DFT (LDA) predicts that a (11-20)-oriented HfTaN2 surface (space group P-6m2, hexagonal) (9.0 Å thick) has an E_surf of 3.0 J/m². PBE+D3(BJ) predicts that a (1 0 0)-oriented GeSiO4 surface (space group Cmmm, orthorhombic) (12.1 Å thick) (remark: doubtful: it includes the strain energy of another functional's geometry) has an E_surf of 1.6 J/m². MACE-MPA-0 (machine-learned potential) predicts that a (0 1 0)-oriented ScCu3In2O6 surface (space group C2/m, monoclinic) (9.8 Å thick) has an E_surf of 0.9 J/m². RPBE gives a (11-20)-oriented BeGeAs2 surface (space group R3m, rhombohedral) (7.6 Å thick) an E_surf of 0.7 J/m². MACE-MPA-0 (machine-learned potential) gives the (11-20) surface of TaSiC2 (space group P63mc) (4.8 Å film) an E_surf of 1.8 J/m². DFT (PBEsol) predicts that a (1 0 0)-oriented RhCuAl4 surface (space group I422, tetragonal) (5.9 Å thick) (remark: doubtful: it includes the strain energy of another functional's geometry) has an E_surf of 1.9 J/m². DFT (r2SCAN) predicts that a (11-20)-oriented InAl2P3 surface (space group P3m1, trigonal) (8.0 Å thick) has an E_surf of 0.9 J/m². DFT (PBEsol) gives the (100) surface of Ge2Sb2Te5 (space group P-1) (10.2 Å film) an E_surf of 0.2 J/m². DFT (PBE) predicts that a (0001)-oriented α-Al2O3 surface (space group R-3c, rhombohedral) (4.4 Å thick) has an E_surf of 1.7 J/m². Experiment gives Al2O3 (R-3c) a mean surface energy of 1 J/m² (from equilibrium with liquid nickel, sessile drop). PBE+rVV10L gives the (010) surface of PbSO3 (space group P21/m) (8.1 Å film) (remark: doubtful: it includes the strain energy of another functional's geometry) an E_surf of 0.5 J/m². DFT (PBEsol) predicts that a (0 0 1)-oriented fcc Fe surface (space group Fm-3m, cubic) (14.0 Å thick) (remark: not the ground state; doubtful: it includes the strain energy of another functional's geometry) has an E_surf of 3.6 J/m². In the lab, Fe (γ, Fm-3m) shows a mean surface energy of 2.15 J/m² (high temperature, printed temperature unit doubtful). DFT (PBE) gives a (1 1 0)-oriented zincblende GaBi surface (4.6 Å thick) an E_surf of 0.3 J/m².